Simulation summary

1. gallium on the silicon site near the interface of Si<sub>3</sub>N<sub>4</sub> on polar-face Al<sub>0.25</sub>Ga<sub>0.75</sub>N, 2.8 Å into the amorphous Si3N4 from interface 2, the N face, (000-1), of Al0.25Ga0.75N against Si3N4, at a site bonded to 4 N, Fermi level at the VBM of Al0.25Ga0.75N, against α-Ga and Si: r2SCAN (remark: one site in one model; not checked against measurements) ΔH<sub>f</sub> (q = -2) 6.19 eV
2. gas-phase dissociation NbCl4(SMe) → NbCl4 + SMe: CCSD(T)//ωB97X-D3(BJ) (remark: not checked against measurements; some of this molecule's thresholds have a large triples correction) bond strength (BDE, 0 K) 2.16 eV
3. ordered Hf<sub>0.5</sub>Zr<sub>0.5</sub>O<sub>2</sub> [#7], aluminum substitutional on hafnium adjacent to an yttrium substitutional on hafnium, polar orthorhombic phase, Hf and Zr in alternate (001) planes, charge -1, spin 1/2, about C1 symmetry, nucleus: Al with 6 O at 1.90 to 2.01 Å, part of the defect, 1.9 Å from the atom with the most spin: HSE06 (remark: this charge is never the stable one; the isotropic part lacks core polarization) principal ²⁷Al hyperfine coupling of smallest magnitude -28.3 MHz, ²⁷Al principal hyperfine constant A<sub>ii</sub> (middle in magnitude) -30.9 MHz, principal ²⁷Al hyperfine coupling of largest magnitude -31.3 MHz
4. cyclo-C(CHC)CHCHCHCH/RuAl(110) (Al/Ru termination): rev-vdW-DF2 (remark: this method missed its lab check) E<sub>form</sub> using CH<sub>4</sub> gas and H<sub>2</sub> gas as references 6.62 eV
5. gallium zinc oxide (amorphous, 1 Ga per 5 Zn), O atom (bonded to 1 Ga and 2 Zn; 3.03 Å from the defect) at an O vacancy (charge +2; the missing O was bonded to 1 Ga and 2 Zn; nearest metals Zn at 1.8 Å, Zn at 1.8 Å, Ga at 2.9 Å, Zn at 3.1 Å and Zn at 3.5 Å): r2SCAN (remark: not checked against measurements; a learned potential made the glass; without the cell's charged background, about 0.2 eV higher per unit of positive charge; with the core hole its sign may differ) ΔE<sub>B</sub>(O 1s, initial state) with respect to the pristine-film O average -0.34 eV, defect-induced initial-state shift in the O 1s binding energy of the same atom 0.13 eV
6. breaking of the Si–O bond in the SiO<sub>2</sub> model compound Si(OSiH<sub>3</sub>)<sub>3</sub>-OSiH<sub>3</sub> by HF combined with H<sub>3</sub>PO<sub>4</sub> under aqueous conditions, 3 further explicit waters, etchant at 1 mol/L, its parts already together, associative path: r2SCAN-D4/SMD//B3LYP-D4 (remark: this method missed its lab check; the change with temperature is unreliable) log10(k<sub>Eyring</sub>/s⁻¹) per bond at 80 °C with 1 mol/L pre-associated etchant 1.3, log10(k<sub>Eyring</sub>/s⁻¹) per bond at 160 °C with 1 mol/L pre-associated etchant 1.1
7. amorphous In-Ga-Zn oxide (In:Ga:Zn = 10:1:1), O atom (bonded to 2 In and 1 Zn at 1.90 to 2.14 Å), defect-free, quenched sample 5: r2SCAN (remark: such values missed their lab check; a learned potential made the glass) ¹⁷O quadrupolar coupling constant C_Q -5.97 MHz, electric field gradient asymmetry parameter 0.60
8. chlorinated monoclinic HfO2(-111), with 9.2 Cl per nm², reaction Hf(dmae)2* + Cl* + Hdmae(g) → Hf(dmae)3* + HCl(g) (dmae = 2-dimethylaminoethoxide) at a top Hf atom (originally bonded to 4 O and 3 Cl), 1.31 nm² cell: ωB97M-V//r2SCAN+rVV10 (remark: not checked against measurements; includes the strain of a crowded layer; may include a rearrangement of the surface) reaction energy of ligand uptake -0.04 eV
9. hydroxylated rutile SnO2(110), with 4.7 terminal OH and 4.7 bridging OH per nm², reaction O-In(acac)2* + H2O → O-In(OH)(acac)* + Hacac (co-reactant's ligand exchange; following O-H* + In(acac)3 → O-In(acac)2* + Hacac; the grafted In is bonded to one O and one OH of the surface), 1.29 nm² cell: rev-vdW-DF2//r2SCAN+rVV10 (remark: not checked against measurements; other bonds change too; sensitive to the slab's thickness) net reaction energy including product desorption, from separated reactants to separated products 0.41 eV, energy of reaction from isolated reactants to adsorbed products, before any product desorbs -0.59 eV, desorption energy of the gas-phase product 1.01 eV
10. interstitial Bi in amorphous ZrB<sub>2</sub>, relaxed from the largest voids, mean over sites: PBEsol on r2SCAN geometries (remark: not checked against measurements; a learned potential made the glass) solution energy with bulk bismuth as the reference state 2.80 eV
11. loss of OAc from SiCl<sub>3</sub>(OAc) to give SiCl<sub>3</sub> in the gas phase: CCSD(T)//ωB97X-D3(BJ) (remark: not checked against measurements) bond strength (BDE, 0 K) 5.10 eV
12. normal spinel magnesium aluminate, tantalum substitutional on aluminum: r2SCAN with HSE06 band edges no-phonon line energy for hole trapping by the defect in charge state +1 4.18 eV, Franck–Condon shift for hole capture at charge +1 1.28 eV, ⟨ħω⟩ (h⁺ capture, initial q = +1) 81 meV, lower limit on the Huang–Rhys factor for hole capture by a center of charge +1 15.9, classical nonradiative hole-trapping barrier (defect charge +1 before capture) 1.64 eV, FWHM at 300 K of the luminescence from hole capture by a centre of charge +1 0.79 eV